DFT results

According to r²SCAN, PdLaSb [P63mc] has a density of 7.96 g/cm³, an energy above competing phases of -96 meV/atom, a cohesive energy of 4.79 eV/atom and a states at Fermi level of 0.14 per eV per atom.
According to r²SCAN, Tl2GeO3 [Pnma] has a density of 7.80 g/cm³, an energy above competing phases of 22 meV/atom and a cohesive energy of 4.08 eV/atom.
According to r²SCAN, Bi5As11O23 [P1] has a density of 5.83 g/cm³, an energy above competing phases of 33 meV/atom and a cohesive energy of 4.04 eV/atom.
At the PBEsol level, AlRu4Si3 [Im-3m] shows a density of 8.62 g/cm³, an energy above competing phases of 13 meV/atom and a states at Fermi level of 0.19 per eV per atom.